crystal & space group & theory & remark & result \\
\hline
Ta$_3$SeBr$_7$ & P3m1, no. 156 & r2SCAN+rVV10 shifted to the HSE06 gap & - & theoretical offset of the absorption onset above the band gap 0.00 eV; direct absorption edge (α = 10 μm⁻¹) 1.88 eV; direct-transition absorption coefficient α(589 nm) 4.6 per μm; photovoltaic efficiency limit of a 0.5 μm film from direct optical transitions 29.5 % \\
V$_4$OF$_{11}$ & P1, no. 1 & r2SCAN+U & - & valence-band effective DOS at room temperature 3.8e+20 cm⁻³; energy separation to the next valence band of the same spin 0.04 eV; separation of the valence-band edges of the two spin channels 2.94 eV \\
CoMg$_3$La & P2$_1$/m, no. 11 & r²SCAN & - & heat of formation 0.02 eV/atom \\
CuCa$_2$ & C2/m, no. 12 & r²SCAN & metallic, and in good metals electrons carry most of the heat & K/μ 2.10; longitudinal speed of sound 3.96 km/s; transverse sound velocity 2.14 km/s; Debye sound velocity v$_D$ 2.38 km/s; Debye temperature 227 K; minimum lattice thermal conductivity 0.47 W m-1 K-1 \\